Calculated properties

## monoclinic Co2SbAsS2 in P2_1
SCAN0 results
E_mix (ref. CoAsS and CoSbS, both Pca21): 23.79 meV/atom